Computed values

| Formula | Space group | System | Functional | Remark | avg. phonon-defect scattering rate (ΔIFC only, f = 2 THz) [ns⁻¹] | avg. phonon-defect scattering rate (ΔIFC only, f = 3 THz) [ns⁻¹] | avg. phonon-defect scattering rate (ΔIFC only, f = 4 THz) [ns⁻¹] | avg. phonon-defect scattering rate (ΔIFC only, f = 6 THz) [ns⁻¹] | avg. phonon-defect scattering rate (ΔIFC only, f = 8 THz) [ns⁻¹] | avg. phonon-defect scattering rate (ΔIFC only, f = 12 THz) [ns⁻¹] |
|---|---|---|---|---|---|---|---|---|---|---|
| 4H-SiC | P63mc | Na on Si's site, 4H polytype, quasi-cubic (k) Si site, neutral, 3 unpaired electrons, 1e20 defects/cm³ | HSE06 (partly with r2SCAN force constants) + T-matrix and Boltzmann transport | the same calculation in r2SCAN missed its lab check; leaves out scattering by the defect's spin or reorientation; the change in the bonds probably reaches beyond the atoms calculated; from a small supercell, whose images affect the defect strongly | 0.81 | 5.9 | 63 | 110 | 110 | 120 |